First-principles data

When the (11-20) facet of AlB2-type ThAl2 (8.8 Å film) is calculated with r2SCAN+rVV10, the density of states within about 0.2 eV of the Fermi energy is 0.744 states/eV per atom.

When a neutral N vacancy defect (3-fold site) in monoclinic NaSi2N3 [No. 8] (36-atom cell) is calculated with DFT-PBEsol (remark: doubtful: it relaxed to a cell whose proportions differ from the given one's by over 8%), the total magnetic moment per cell is 0.999 μ_B and the largest local magnetic moment (spin contribution) is 0.146 μ_B.

We ran SCC-DFTB (tight binding) on the (0001) surface of hcp Ag [P63/mmc] (4.7 Å film) and found that its density of states within about 0.2 eV of the Fermi energy is 0.353 states/eV per atom.

Measurements on GaTe (C2/m) find a formation enthalpy of -78 kJ/mol (298 K, calorimetry). We ran DFT-PBE on tetragonal GaTe [No. 140] and found that its ΔH_f is -0.23 eV per atom.